crystal & space group & case & functional & result \\
\hline
SiGe & P3m1 & -1.5% uniaxial strain along [1-100], other dimensions held & PBE & mean distance to the nearest neighbour 2.393 Å; shortest distance from Si to its first shell of neighbours 2.353 Å; longest distance from Si to its first shell of neighbours 2.439 Å \\
orthorhombic YPb$_2$TaO$_6$ & Amm2, #38 & +4.5% uniaxial strain along [010], other dimensions held & PBE & mean distance to the nearest neighbour 2.076 Å; shortest distance from Y to its first shell of neighbours 2.223 Å; longest distance from Y to its first shell of neighbours 2.412 Å \\
Ga4TeSeS2 & - & nanosheet, isotropic in-plane strain of +4% & r2SCAN & mean distance to the nearest neighbour 2.466 Å; height between the outermost atoms 4.703 Å; shortest distance from Ga to its first shell of neighbours 2.433 Å; longest distance from Ga to its first shell of neighbours 2.659 Å \\
tetragonal HgGa$_2$S$_4$ & I$\bar{4}$, #82 & on the lattice of HgGa2Se4 & PBE & mean distance to the nearest neighbour 2.404 Å; mean distance from the S site to its 3 nearest neighbours 2.465 Å \\
GeBi$_2$SeTe$_3$ & - & isolated sheet & PBEsol & mean distance to the nearest neighbour 2.945 Å; height between the outermost atoms 10.86 Å; lattice constant a 4.210 Å; mean distance from the Bi site to its 6 nearest neighbours 3.080 Å \\
D0a MoNi$_3$ & - & on the lattice of NbNi3 & r2SCAN & mean distance to the nearest neighbour 2.526 Å; mean distance from the Mo site to its 12 nearest neighbours 2.576 Å \\
α-BeCl2 & Ibam & +2% biaxial strain in the (100) plane, other dimensions held & r2SCAN+D3(BJ) & mean distance to the nearest neighbour 2.034 Å; shortest distance from Be to its first shell of neighbours 2.034 Å; longest distance from Be to its first shell of neighbours 2.034 Å \\
BiSb3S3Te3 & - & sheet, +3% biaxial strain in its plane & PBE & mean distance to the nearest neighbour 2.813 Å; height between the outermost atoms 6.945 Å; shortest distance from Bi to its first shell of neighbours 2.892 Å; longest distance from Bi to its first shell of neighbours 3.114 Å \\
monoclinic Ga$_3$AlO$_6$ & Cm, #8 & +1.5% shear strain between [100] and [010] & PBE & mean distance to the nearest neighbour 1.878 Å; shortest distance from Al to its first shell of neighbours 1.888 Å; longest distance from Al to its first shell of neighbours 2.052 Å \\
tetragonal PrNi$_2$B$_2$C & I4/mmm, #139 & +2.4% biaxial strain in the (110) plane, other dimensions held & PBEsol & mean distance to the nearest neighbour 1.881 Å; shortest distance from B to its first shell of neighbours 1.510 Å; longest distance from B to its first shell of neighbours 1.510 Å \\
cubic KCdF$_3$ & Pm$\bar{3}$m, #221 & - & r2SCAN & mean distance to the nearest neighbour 2.381 Å; lattice constant a 4.399 Å; mean distance from the Cd site to its 6 nearest neighbours 2.199 Å \\
hexagonal Nb$_2$CO & P$\bar{6}$m2, #187 & +4.5% shear strain between [11-20] and [1-100] & PBE & mean distance to the nearest neighbour 2.234 Å; shortest distance from O to its first shell of neighbours 2.281 Å; longest distance from O to its first shell of neighbours 2.323 Å \\
orthorhombic TiTaNbMo$_3$ & Cmm2, #35 & +0.75% shear strain between [001] and [010] & r2SCAN & mean distance to the nearest neighbour 2.723 Å; shortest distance from Ta to its first shell of neighbours 2.746 Å; longest distance from Ta to its first shell of neighbours 2.815 Å \\
trigonal GaScN$_2$ & P3m1, #156 & on the lattice of GaAlN2 & r2SCAN & mean distance to the nearest neighbour 1.886 Å; mean distance from the Sc site to its 4 nearest neighbours 1.963 Å \\
WMoN2 & Cc & +1.5% biaxial strain in the (010) plane, other dimensions held & r2SCAN & mean distance to the nearest neighbour 2.171 Å; shortest distance from Mo to its first shell of neighbours 2.148 Å; longest distance from Mo to its first shell of neighbours 2.288 Å \\
In5Bi3 & I4/mcm & -3% uniaxial strain along [110], other dimensions held & LDA & mean distance to the nearest neighbour 3.124 Å; shortest distance from Bi to its first shell of neighbours 3.052 Å; longest distance from Bi to its first shell of neighbours 3.490 Å \\